{"compound": "wurtzite GaN with 16.7% Mg and 16.7% Ti on the cation sublattice", "system": "(0001) monodomain film, in-plane biaxial strain +2%, a single quasi-random Ga₃₂Mg₈Ti₈N₄₈ configuration", "method": "PBEsol", "remark": "not checked against measurements", "piezoelectric constant e33 [C/m²]": 1.63, "piezoelectric constant e31 [C/m²]": -0.28, "piezoelectric constant e15 [C/m²]": -0.13, "piezoelectric constant e31,f of a clamped film [C/m²]": -0.98}